1. orthorhombic N4 Ti2 Zr1 in #63: r²SCAN bulk modulus 259 GPa
2. hexagonal ZnIn2S4 in #164: r2SCAN+rVV10 bulk modulus 39 GPa
3. hexagonal Al3 Gd1 in #194: r²SCAN bulk modulus 72 GPa
4. hexagonal Se1 Ti1 in #194: LDA bulk modulus 137 GPa